Computed values

compound & space group & system & theory & result & expt. \\
\hline
LaAlSn & I41md & - & r2SCAN meta-GGA & atomic volume 27.0 Å³/atom & - \\
T′-Eu2CuO4 & - & - & r2SCAN meta-GGA & magnetic moment 0.00 μB/atom & - \\
wurtzite zinc(II) selenide & P63mc & - & a calculation of effective masses (r²SCAN on HSE06's structure, without spin-orbit coupling) & average effective mass of holes 1.00 mₑ; conduction-band density of states effective mass 0.13 mₑ; m*_e along the lightest axis 0.12 mₑ; heaviest principal electron mass 0.14 mₑ; energy separation to the next conduction band at the CBM 0.96 eV; hole DOS mass 1.57 mₑ & ZnSe (F-43m): hole mass = 0.6 m_e (density-of-states), electron mass = 0.14 m_e (298 K) \\
MgPtGa & F-43m & - & DFT (PBEsol) & atomic volume 18.4 Å³/atom & - \\
Ta3N4 & Pm-3m & wavelength: 633, thickness: 20 & DFT (PBE) & colour coordinate b* -14; chroma C* 20; solar absorptance of a flat surface 34 %; visible light transmittance of a 20 nm thick film 25 %; photon-energy span of the hyperbolic band 0.00 eV & - \\
CsLa2CuSe4 & Cmcm & - & HSE06 hybrid DFT & calculated minimum direct band gap 1.91 eV & - \\
Ca5Pd6Ge6 & Im-3m & temperature: 1200 & PET-MAD & linear thermal expansivity α averaged over 300–1200 K in MD with a foundation potential 17.5 ppm/K; max-to-min spread Δα of the unit-cell axial expansivities between 300 and 1200 K in MD simulations using a universal potential 0.0 ppm/K & - \\
Re2O5(SO4)2 & Pbcm & - & r²SCAN, of the electrons alone, at long wavelengths & birefringence 0.274; refr. index 1.889 & - \\